InGaZnO4 (amorphous, low density, 4.75 g/cm³), In atom (bonded to 5 O; 2.89 Å from the defect) at interstitial H (charge -1; as H on metal; nearest metals Zn at 1.7 Å, In at 2.1 Å, Zn at 2.9 Å, In at 2.9 Å and Ga at 3.3 Å)
functional: r²SCAN
remark: such values missed their lab check, which had only other elements; a learned potential made the glass; usually not the lowest form at this charge
¹¹⁵In quadrupole coupling C_Q (eQV_zz/h): -277 MHz
EFG asymmetry parameter η: 0.28